Computed values

## hexagonal Ru [No. 194], Al_Ru + O_i defect complex, supercell of 96 sites, pair distance 2.90 Å, 3 shared host neighbours, O with 4 neighbouring Ru
PBEsol on rescaled r2SCAN geometries results
remark: not checked against measurements
binding energy (positive if they attract): -0.100 eV

## cubic Mo [No. 229], interstitial B paired with interstitial O, supercell: 108 sites, separation: 2.84 Å, shared host neighbors: 2, Mo neighbors: 6 for B, 4 for O
r2SCAN results
remark: not checked against measurements; the interaction reaches far, so further shells and periodic images may matter
binding energy (positive if they attract): 0.365 eV